Q: What does rev-vdW-DF2//r2SCAN+rVV10 give for the reaction H2S(g) → SH* + H* (dissociative adsorption) at the two atoms of one dimer (bare As and bare As) on clean GaAs(001)-(2×4)β2 (the dimer is a top one, 2.55 nm² cell) (remark: r2SCAN+rVV10 missed its lab check on barriers; the saddle may be that of another motion)?
A: The Ea (relative to an intermediate) is 1.37 eV, the apparent barrier referenced to separated reactants is 0.53 eV and the backward barrier from an intermediate is 0.93 eV.

Task: estimate the optB88-vdW//r2SCAN+rVV10 result for the reaction N-H* + Ru(cymene)(chd) → N-Ru(cymene)(chd·H)* (Ru(cymene)(chd) = (1,3-cyclohexadiene)(p-cymene)ruthenium) on amorphous Si3N4 with 4.3 NH2 and 4.3 NH per nm² (1.16 nm² cell) (remark: r2SCAN+rVV10 missed its lab check on barriers; a lower path may exist; crowded by its periodic images; its edge-sharing tetrahedra may be unusually reactive; one patch of a glass that a learned potential made; the slab has a lower form).
Answer: barrier height measured from the adsorbed state 1.49 eV and transition-state energy referenced to the reactants at infinite separation 0.29 eV

Task: estimate the rev-vdW-DF2//r2SCAN+rVV10 result for the reaction C2H2(g) → C2H2* (addition to dangling bonds; one C atom bonds to each site) at the two atoms of one dimer (bare Si and bare Si) on clean Si(001)-(2×1) (2.36 nm² cell) (remark: r2SCAN+rVV10 missed its lab check on barriers; a barrierless path may exist).
Answer: ΔE‡ (from the adsorbed state) 0.04 eV, apparent barrier referenced to separated reactants -0.58 eV and reverse barrier height Eb,rev 2.18 eV

Q: What does rev-vdW-DF2//r2SCAN+rVV10 give for the reaction Ga(C2H5)3(g) → Ga(C2H5)2* + C2H5* (dissociative adsorption; Ga(C2H5)2 goes to the P atom and C2H5 to the In atom) at the two atoms of one dimer (bare In and bare P) on clean mixed-dimer InP(001)-(2×4) surface (2.77 nm² cell) (remark: r2SCAN+rVV10 missed its lab check on barriers; a lower path may exist)?
A: The ΔE‡ (from the adsorbed state) is 0.44 eV, the apparent barrier referenced to separated reactants is -0.47 eV and the reverse barrier height Eb,rev is 0.74 eV.